At the r²SCAN level, an O atom (bonded to 1 In and 2 Ga; 3.04 Å from the defect) at an O vacancy (charge 0; the missing O was bonded to 3 Ga; nearest metals Ga at 1.4 Å, Ga at 1.9 Å, Ga at 2.3 Å, In at 3.4 Å and Ga at 3.7 Å) in amorphous indium-gallium oxide (1:1 In:Ga) (remark: not checked against measurements; a learned potential made the glass; with the core hole its sign may differ) shows an initial-state chemical shift of the O 1s binding energy from its mean in the defect-free film of -0.28 eV and an initial-state O 1s core-level binding energy shift relative to the same atom in the defect-free structure of -0.03 eV.

At the rev-vdW-DF2 level, SiF adsorbed on the Rh (100) facet shows a shortest Si-Rh distance (adsorbate Si, surface Rh) of 2.38 Å and a r(F–Si) within the adsorbate of 1.61 Å.

According to transition-state theory on rev-vdW-DF2 with r2SCAN+rVV10's prefactor, a single Pd adatom on 4H-SiC(0001), with one H on each top Si atom (remark: the same calculation in r2SCAN+rVV10 missed its lab check on barriers) has a single-path hopping rate in the most favorable direction at 25 °C of 1.3e+09 s⁻¹, a single-path hopping rate in the most favorable direction at 100 °C of 6.1e+09 s⁻¹, a single-path hopping rate in the most favorable direction at 250 °C of 3.4e+10 s⁻¹ and a single-path hopping rate in the most favorable direction at 400 °C of 8.7e+10 s⁻¹.

According to DD-RSH-CAM, a Ru substitutional on Zn (Ru_Zn) in ordered Mg0.5Zn0.5Se (P-4m2) (an ordered alloy) has a most positive thermodynamically stable charge state of 2 e and a lowest stable charge state q of -1 e.

At the DD-r2SCAN level, the H-Mg pair (H_i–Mg_Hf) in baddeleyite-type HfO2 (net spin 0 μB at charge +1 and 1 μB at charge 0) (remark: one charge is never the lowest (negative U); one vibration describes it poorly; the host also self-traps holes; such barriers missed their lab check, and real ones can be far lower) shows a classical activation energy for hole capture at charge 0, from the CC diagram of 0.32 eV.

According to r²SCAN, vacancy-assisted Pd migration in MoP (P-6m2) (on P's site, paired with a vacancy of P, rich limits set by the pure elements or spontaneous vacancies, ignoring other compounds) (remark: this method missed its lab check; diffusion in real samples may be far faster) has an Ea for diffusion, equilibrium cv, Mo-rich of 3.47 eV and an Ea for diffusion, equilibrium cv, P-rich of 4.89 eV.

According to HSE06 on r2SCAN geometries, an O atom (bonded to 1 In, 1 Ga and 2 Zn; 3.24 Å from the defect) at an O vacancy (charge +2; the missing O was bonded to 2 In and 1 Ga; nearest metals Ga at 2.3 Å, In at 2.5 Å, Zn at 2.6 Å, In at 2.9 Å and Zn at 3.2 Å) in amorphous InGaZnO4 (cooled at 3 K/ps) (remark: such values missed their lab check; a learned potential made the glass; includes a lasting rearrangement of the glass) has an electric quadrupole coupling constant C_Q of the O-17 nucleus of -2.91 MHz.

At the PBEsol on HSE06 geometries level, the P-Mg pair (P_N–Mg_Ga) in wurtzite GaN (charge 0, spin 1/2, about C3v symmetry, nucleus: Ga with 3 N at 1.92 to 1.95 Å and 1 P at 2.23 Å, 2.23 Å from the atom with the most spin, mean of 3 alike) shows an atomic spin population (Voronoi partitioning) of 0.011 electrons.

According to r²SCAN, TiAl (P4/mmm) (L10 structure, in biaxial tension in (100), equal strains in the plane, free along its normal) (remark: run without spin, though a magnetic state lies lower at the highest stress) has a lowest phonon frequency at 9% biaxial strain (small-supercell wavevectors, translational modes excluded, negative if imaginary) of 2.60 THz.

At the HSE06 level, a nitrogen dangling bond with two Si neighbours and one Ga neighbour plus an added F atom, near the interface of Si3N4 grown on the polar faces of GaN (1.1 Å into the amorphous Si3N4 from interface 1, the Ga face, (0001), of GaN against Si3N4) (remark: one site in one model; the passivant doesn't stay bonded at the defect; the defect moves or rebonds away from this site; this method missed its lab check) shows an A_iso(14N) of the atom with the highest spin population, q = -1 of 36.6 MHz.

At the HSE06 level, the C-C pair (C_N–C_N) in w-AlN (in its lowest form at each charge) (remark: not checked against measurements) shows a change in defect formation energy at -1.5% volumetric strain under hydrostatic deformation, charge state 0 of 104 meV, a change in defect formation energy at +1.5% volumetric strain under hydrostatic deformation, charge state 0 of -110 meV, a ΔE_form (-2% biaxial strain, (001) plane, q = 0) of 486 meV, a ΔE_form (+2% biaxial strain, (001) plane, q = 0) of -472 meV, a ΔE_form (-1% strain, uniaxial stress ∥ [100], q = 0, most stable orientation) of 76 meV and a ΔE_form (+1% strain, uniaxial stress ∥ [100], q = 0, most stable orientation) of -102 meV.

According to ωB97M-V/SMD//B3LYP-D4, the aqueous oxidation of the Si-H bond of Si-H on the dimer of a nine-atom cage cut from Si(100) and capped with H (a cluster model of silicon) by H2O2 with NH3 (3 further explicit waters, etchant at 1 mol/L, its parts already together, multistep oxidation) (remark: this method missed its lab check) has a relative electronic energy of the pre-reactive complex (separated reactants set to zero) of -29.3 kJ/mol, a ΔE_elec of TS1 (Si-O formation) vs. separated reactants of -0.2 kJ/mol, an Eel(adduct intermediate) − Eel(separated reactants) of -12.8 kJ/mol and an electronic energy ΔE of the product complex referenced to the free reactants of -443.8 kJ/mol.

At the PBEsol ΔSCF on r2SCAN+rVV10 geometries level, a C atom (bonded to H, 2 C and Ru; one of 4 alike) of intact adsorbed RuCp2 on pristine W(110) (coverage 0.88 per nm²) (remark: its lab check passed, but had no case like this; partly dissociated, with a bond stretched by over 18%) shows an EB(C 1s) (EF = 0, calibrated to one experimental line) of 284.57 eV.

According to r2SCAN on HSE06 geometries, the vacancy-Ti pair (Va_O–Ti_Zr) in monoclinic ZrO2 (charge 0, spin 1, on the O site with 3 Zr at a mean 2.09 Å, about C1 symmetry, nucleus: Ti with 6 O at 2.04 to 2.28 Å, part of the defect and with the most spin) (remark: transition-metal guests' couplings missed their lab check; much of the isotropic part may be the PAW potential's error; the orbital term is left out, and may be large; in a test radical the isotropic part was over 25% off the all-electron value) has an isotropic hyperfine parameter a for ⁴⁷Ti of -2.48 MHz.

At the harmonic transition-state theory on r2SCAN+rVV10//rev-vdW-DF2 level, the reaction Al(C2H5)2I* → Al(C2H5)I* + C2H5* on Al/Cu-terminated θ-CuAl2(101) (remark: the same calculation in rev-vdW-DF2 missed its lab check on barriers; the barrier may be far too high, as the path may not begin at the reactant's lowest pose; no saddle was found on the path) shows a base-10 logarithm of the per-site reverse rate constant in s⁻¹ at 300 °C and unit coverages of 8.2 and a log10 of the reactive sticking probability at 300 °C of 0.0.

At the HSE06 level, the Hf-Ge pair (Hf_Si–Ge_Si) in alpha-quartz SiO2 (P3221) (charge -1, spin 1/2, about C1 symmetry, nucleus: Si with 4 O at 1.59 to 1.64 Å, 3.08 Å from the atom with the most spin) (remark: a lower, rearranged state exists; the isotropic part lacks core polarization) shows a smallest-magnitude principal value of the ²⁹Si hyperfine tensor of -15.8 MHz, an intermediate-magnitude principal value of the ²⁹Si hyperfine tensor of -16.2 MHz and a silicon-29 hyperfine interaction along the principal axis of strongest coupling of -22.6 MHz.

At the LC-ωPBE-D3(BJ)/SMD//B3LYP-D4 level, HCl-mediated Al–As bond scission in the AlAs model cluster AlCl2(H2O)-AsH2 in water (3 further explicit waters, etchant at 1 mol/L, its parts already together, a path on which the metal first binds the new group) (remark: this method missed its lab check; the metal has fewer neighbors than in many solids, so may react far more easily than its film; the metal may hold too few waters; ωB97M-V's barriers on metals are below measured ones) shows a largest free energy barrier at 25 °C measured from the reactants or any preceding minimum of 47.4 kJ/mol and a decadic logarithm of the Eyring–Polanyi rate per bond in s⁻¹ at 25 °C with the pre-formed etchant complex at 1 mol dm⁻³ of 4.5.

At the r²SCAN level, BN (P63mc) (wurtzite structure, in shear on (0001) along [2-1-10], other stresses relaxed) shows a stiffness of the softest long-wavelength acoustic mode at a shear strain of 28% of 23.7 GPa.

According to r2SCAN ΔSCF on r2SCAN+rVV10 geometries, a C atom (in C6H18HfN3; bonded to 3 H and N; one of 6 alike) of the adsorbed product of the step O-H* + Hf(NMe2)4 → O-Hf(NMe2)3* + HNMe2 on TiN(111), with a full layer of O in the places of the next N, and H on one O in three (coverage 1.08 per nm²) (remark: not checked against measurements; an idealized termination; the product may have lower forms) has an initial-state part of the C 1s shift (relative to C bonded to 3 H and N in gaseous Hf(NMe2)4, a mean over 8 such atoms, after adding the adsorbate-free surface's work function) of 0.14 eV.

According to r2SCAN+rVV10//rev-vdW-DF2, the reaction HfCp2* → Hf(Cp)* + (Cp)* on Si-terminated HfSi(210) (axes b < c < a) (remark: the same calculation in rev-vdW-DF2 missed its lab check; DFT didn't follow the whole path) has an Ea from the adsorbed reactant of 0.72 eV.

At the DD-RSH-CAM level, a K substitutional on Cd (K_Cd) in zinc blende CdS (F-43m) (remark: this method missed its lab check) shows a most positive thermodynamically stable charge state of 2 e and a lowest stable charge state q of -1 e.

According to HSE06, interstitial O near the interface of amorphous HfO2 on amorphous InGaZn4O7 (0.1 Å into the amorphous InGaZn4O7 from interface 2, bonded to 2 O at charge +2, bonded to 1 Ga + 1 Hf + 1 Zn at charge -2) (remark: one site in one model; a metastable level; not converged with the cell's size; this method missed its lab check; includes rebonding) has an optical (vertical) transition level ε_opt(-1→-2) with respect to the valence band maximum of amorphous InGaZn4O7 of 3.29 eV, a Franck-Condon relaxation energy in charge state -2 after the vertical transition from -1 of 2.09 eV and a mass-weighted distortion ΔQ (-1/-2) of 10.1 amu^½ Å.

According to r²SCAN, an H atom (neighbours Zn at 1.58 Å (which has 3 O), In at 1.95 Å (5 O); nearest O at 2.54 and 2.85 Å) at interstitial H (charge -1; as H on metal; nearest metals Zn at 1.6 Å, In at 1.9 Å, Zn at 2.4 Å, Zn at 3.1 Å and Zn at 3.4 Å) in amorphous indium-zinc oxide (1:3 In:Zn) (remark: such values missed their lab check, which had only other elements; a learned potential made the glass; usually not the lowest form at this charge) has a C_Q(²H) of 0.088 MHz and a quadrupolar asymmetry of 0.14.

At the transition-state theory on HSE06-D3(BJ)//r2SCAN+rVV10 with a CCSD(T) cluster correction level, the etch step (*C)3CH + HCl(g) → (*C)3CCl + H2(g) (HCl replacing H) on diamond(111):H at one monolayer, one H bonded to each outermost C atom (0.88 nm² cell) (remark: r2SCAN+rVV10 missed its lab check on barriers; the saddle may be that of another motion) shows a log₁₀[r(1 Torr, 25 °C)/s⁻¹] for reaction from the gas phase (r per free site) of -50.2, a log₁₀[r(1 Torr, 250 °C)/s⁻¹] for reaction from the gas phase (r per free site) of -26.5, a log₁₀[r(1 Torr, 600 °C)/s⁻¹] for reaction from the gas phase (r per free site) of -13.7, a log₁₀ of the surface reaction rate constant k (s⁻¹) from the adsorbed state at 25 °C of -44.3 and a log₁₀ of the surface reaction rate constant k (s⁻¹) from the adsorbed state at 250 °C of -19.9.

At the r2SCAN+rVV10 level, P42/nmc tetragonal Hf0.75Zr0.25O2, Gd on 12.5% of cation sites, compensating O vacancies on 3.12% of O sites (stress-free, one quasi-random Hf21Zr7Gd4O62 cell) (remark: not checked against measurements; nearer to cubic than to tetragonal) shows a minimum pseudocubic lattice parameter of 5.118 Å, an intermediate pseudocubic lattice parameter of 5.125 Å and a longest edge of the pseudocubic cell of 5.127 Å.

At the PBEsol on r2SCAN geometries level, Mg migration by the vacancy mechanism in RuTi (Pm-3m) (on Ti's site, paired with a vacancy of Ti) (remark: not checked against measurements; may not be converged with the cell's size) shows a solute–vacancy binding enthalpy at 0 K (positive when the pair is bound) of -0.36 eV.

According to PBEsol, the band of the umbrella of CH3 bonded to O (2 modes per cell) at the reacting site after the step Si-H* + SiPh(OMe)3 → Si-SiPh(OMe)2* + MeOH on Si(100)-(2×1) with the dangling bond of each dimer atom saturated by H (1.2 nm² cell) (remark: not checked against measurements; the product may have lower forms; rough, from few k-points) has an IR intensity per cell summed over both in-plane directions of 43 km/mol.

At the rev-vdW-DF2 level, the reaction N(CH3)2* → CH3NCH2* + H* on Co/Si-terminated CoSi2(110) shows a C-H bond length in the transition state (breaking bond) of 1.58 Å, an imaginary frequency of the transition state (magnitude, rigid slab) of 838 cm-1, a transition-state net Bader charge of the adsorbate of -0.62 e and an E_ZPE(TS) − E_ZPE(IS) of -0.14 eV.

According to HSE06, O_i near the a-La2O3/a-SiO2 interface (4.4 Å into the amorphous La2O3 from interface 1, bonded to 2 La + 1 Si at charge +2, bonded to 2 La + 1 Si at charge -2) (remark: one site in one model; the defect moves or rebonds away from this site; its depth differs with its charge) has a net magnetic moment (spin only) in charge state -2 of 0.00 μB, a shortest bond length of the O atom, to Si, charge state -2 of 1.612 Å and an intrinsic atomic orbital (IAO) partial charge of O in charge state -2 of -0.84 e.

According to r²SCAN, IrSi (Pnma) (MnP-type structure, axes b < a < c, in tension along [001], other stresses relaxed) has a ρv² of the slowest elastic wave at 15% elongation of 38.9 GPa.

At the r²SCAN level, polar o-Hf0.5Zr0.5O2 co-doped on the cation sublattice with Mg (6.25%) and Nb (12.5%) (stress-free, one quasi-random Hf13Zr13Nb4Mg2O64 cell) (remark: not checked against measurements) shows an isotropic aggregate bulk modulus, (KV + KR)/2 of 188 GPa and a Hill-averaged shear modulus of 102 GPa.

According to rev-vdW-DF2, CH2OH* on Ru(10-15) bearing 1.2 pre-adsorbed 1,3-cyclohexadiene (chd) molecules per nm² (1.69 nm² cell, chd: 1,3-cyclohexadiene) (remark: this method missed its lab check on clean surfaces) has a reaction energy to form it from the gases CH4, H2O and H2 of 0.69 eV.